DFT results

Ca2 Mg1 N1 Sb1 (space group P4/mmm), electron transport | r2SCAN + spin-orbit coupling (remark: The undoped crystal's own electrons and holes change the coefficient by 10 μV/K or more up to 10¹⁹ per cm³ at 300 K, up to 10¹⁹ at 600 K and up to 10²⁰ at 900 K, and the second set's often at heavier doping and lower temperature too. Those values, of which some even have their sign reversed, hang on the gap, and on giving electrons and holes the same relaxation time. r2SCAN usually makes a gap too narrow. HSE06 gives these bands a gap of 0.05 eV) | absolute Seebeck coefficient S(T = 600 K) at doping level N = 1e+18 cm⁻³: 22 μV K⁻¹ | absolute Seebeck coefficient S(T = 600 K) at doping level N = 1e+19 cm⁻³: -41 μV K⁻¹ | absolute Seebeck coefficient S(T = 600 K) at doping level N = 1e+20 cm⁻³: -82 μV K⁻¹